When a C vacancy with added H near the interface of nitrided SiO2 on the polar faces of 4H-SiC (4H-SiC (0001) Si-face/SiO2 after nitridation, interface 1, 3.8 Å into the 4H-SiC) is calculated with r2SCAN (remark: one site in one model; the passivant doesn't stay bonded at the defect; the defect moves or rebonds away from this site; not checked against measurements), the binding energy (positive if bound) relative to interstitial H 4.9 Å into the 4H-SiC (Fermi level at the CBM of 4H-SiC) is 0.89 eV.